First-principles data

## NiAs-type magnesium telluride
BLYP results
remark: doubtful: it includes the strain energy of another functional's geometry
energy relative to the R3m structure: 195.4 meV/atom

## MgZnS2 in P-4m2
DFT (PBEsol) results
energy relative to the R3m structure: -3.67 meV/atom

## zincblende germanium carbide
GFN1-xTB (tight binding) results
energy relative to the R3m structure: -2.78 meV/atom